DFT results

| crystal | symmetry | system | method | result |
|---|---|---|---|---|
| Ca2Ge3O8 | C2/m | - | DFT-PBEsol | lowest optical phonon at the zone centre (negative if imaginary) 138.0 cm⁻¹; mean electronic relative permittivity 3.687; long-wavelength refractive index (mean over directions) 1.920 |
| Cd3In2GaP3Se3 | Cm | under 2 GPa | DFT-HSE06 | lowest optical phonon at the zone centre (negative if imaginary) 45.09 cm⁻¹ |
| AsSeI | P21/m | - | HSE06+D3(BJ) | lowest optical phonon at the zone centre (negative if imaginary) 43.66 cm⁻¹ |
| Sc3MgAg2 | P4/mmm | - | PET-MAD-S 1.6 (machine-learned potential) | lowest optical phonon at the zone centre (negative if imaginary) 73.48 cm⁻¹ |
| BiAsSe3 | R3m | under 2 GPa | r2SCAN+D3(BJ) | lowest optical phonon at the zone centre (negative if imaginary) 44.28 cm⁻¹ |
| Hf4AlPC2 | P-6m2 | - | PET-MAD-S 1.6 (machine-learned potential) | lowest optical phonon at the zone centre (negative if imaginary) 70.75 cm⁻¹ |
| BaLa2Hg3 | P4/mmm | using the CaLa2Hg3 cell parameters | DFT-r2SCAN | lowest optical phonon at the zone centre (negative if imaginary) 44.21 cm⁻¹ |
| RbLi2F3 | I4/mmm | - | DFT-PBEsol | lowest optical phonon at the zone centre (negative if imaginary) 96.12 cm⁻¹; mean electronic relative permittivity 2.194; long-wavelength refractive index (mean over directions) 1.481; birefringence (extraordinary less ordinary index) 0.001 |